Task: estimate the r²SCAN result for Pd2NiCo (P4/mmm, tetragonal).
Answer: R at λ = 450 nm 63 %, R at λ = 550 nm 71 %, R at λ = 633 nm 72 % and R at λ = 650 nm 72 %

Task: estimate the r2SCAN shifted to the HSE06 gap result for PdPm2BaO5 (P4/mbm, tetragonal) (remark: 4f levels left out).
Answer: direct absorption onset at α = 1 μm⁻¹ 4.15 eV, calculated energy difference ΔE (absorption onset minus band gap) 0.09 eV, direct absorption onset at α = 10 μm⁻¹ 4.28 eV, direct absorption coefficient at 589 nm 0.00 per μm and ideal solar cell efficiency for a 0.5 μm thick absorber with direct absorption only 0.0 %

Task: estimate the r²SCAN result for Sc2Y4C3S3 (C2/c, monoclinic).
Answer: per-atom electron population of the occupied Y(4d) states 1.9, per-atom electron population of the occupied Sc(3d) states 1.6, normalized first moment of the occupied Sc 3d projected density of states about the VBM -2.08 eV, per-atom electron population of the occupied C(2p) states 3.5, normalized first moment of the occupied C 2p projected density of states about the VBM -1.16 eV and per-atom electron population of the occupied S(3p) states 4.8

Q: What does r²SCAN give for In2Pd9Hf (P4/mmm, tetragonal)?
A: The Hf-site V_zz is -0.53 ×10²¹ V/m², the η_Q(Hf) is 0.00, the absolute value of eQV_zz/h at the hafnium nucleus is 42.8 MHz, the position of the highest-frequency peak in the hafnium NQR spectrum is 9.18 MHz, the In-site V_zz is 0.88 ×10²¹ V/m² and the η_Q(In) is 0.00.

Task: estimate the r²SCAN result for CuRhLa2As2O2 (P-4m2, tetragonal).
Answer: density of states at the Fermi level 0.39 per eV per atom

Q: What does r²SCAN give for Ca2Cu4AlGe3 (P-4m2)?
A: The second-order elastic constant C11 is 155 GPa, the second-order elastic constant C12 is 27.9 GPa, the second-order elastic constant C13 is 71.0 GPa, the second-order elastic constant C33 is 140 GPa, the second-order elastic constant C44 is 48.9 GPa and the second-order elastic constant C66 is 41.3 GPa.

Q: What does r²SCAN give for AuRhBa2 (Amm2, orthorhombic)?
A: The density of states at the Fermi level is 0.22 per eV per atom.

Q: What does r2SCAN with spin–orbit coupling give for Ta2Ba4O9 (C2/c, monoclinic)?
A: The energy separation of the spin-split valence bands is 0.00 meV, the spin-splitting parameter α of the valence band is 0.00 eV Å, the spin splitting of the conduction band is 0.00 meV and the conduction band spin splitting parameter α_c is 0.00 eV Å.

Q: What does r²SCAN give for MgRhCuAu (Pmmm)?
A: The calculated electronic band gap E_g with SOC included is 0.00 eV.

Task: estimate the r2SCAN shifted to the HSE06 gap result for Ba4TiN4 (P-1).
Answer: refractive index at 589 nm at 36° to the c axis 2.83, refractive index at 589 nm for light polarized at 41° to b 2.92 and 589 nm refractive index along an indicatrix axis inclined at 45° to a 3.28

Task: estimate the r²SCAN result for ScNi2Ga (Fm-3m).
Answer: per-atom electron population of the occupied Sc(3d) states 2.0, centre of gravity of the occupied Sc 3d states with respect to the Fermi energy -2.57 eV, per-atom electron population of the occupied Ni(3d) states 8.9, centre of gravity of the occupied Ni 3d states with respect to the Fermi energy -2.03 eV, per-atom electron population of the occupied Ga(4s) states 1.2 and centre of gravity of the occupied Ga 4s states with respect to the Fermi energy -7.34 eV

Q: What does r²SCAN give for ScAg5F8 (I-4, tetragonal)?
A: The Sc-site V_zz is 0.30 ×10²¹ V/m², the η_Q(Sc) is 0.00, the absolute value of eQV_zz/h at the scandium nucleus is 1.61 MHz and the position of the highest-frequency peak in the scandium NQR spectrum is 0.344 MHz.